Computed values

* amorphous phase of In-Ga-Zn-O with 2:1:1 cation stoichiometry, O atom (bonded to 2 Ga and 1 Zn at 1.83 to 2.03 Å), defect-free quenched configuration #7: r2SCAN with semicore states (remark: such values missed their lab check; a learned potential made the glass) ¹⁷O quadrupolar coupling constant C_Q -4.20 MHz
* B in place of one Mo atom 2.5 Å below the Mo(111) surface: BEEF-vdW on rescaled rev-vdW-DF2 geometries (remark: the same calculation in rev-vdW-DF2 missed its lab check on pure metals) formation energy of substitutional B at the Mo site relative to BH3(g) − 3/2 H2(g) and Mo(s) 0.18 eV, segregation energy E_seg with respect to the same type of site at a depth of 5.2 Å (negative if this site is favoured) -1.17 eV
* amorphous oxide of In and Zn in the atomic ratio 1:3, O atom (neighbours Zn at 1.90 Å (which has 4 O), Zn at 1.93 Å (4 O), In at 2.08 Å (5 O); 2.77 Å from the defect) at an O vacancy holding two H (charge 0; as two H on metals; the missing O was bonded to 1 In and 3 Zn; nearest metals Zn at 1.9 Å, Zn at 2.1 Å, Zn at 2.2 Å, In at 2.3 Å and Zn at 3.0 Å): HSE06 ΔSCF on r2SCAN geometries (remark: not checked against measurements; a learned potential made the glass) O 1s chemical shift in binding energy, referenced to the average of all O sites in the defect-free film -0.36 eV
* reaction RuCl4* + Zn* → RuCl3* + ZnCl* on the Ru(0001) surface: RPBE//rev-vdW-DF2 (remark: this method puts whole depositions too far uphill) ΔE_rxn (species adsorbed separately) 0.00 eV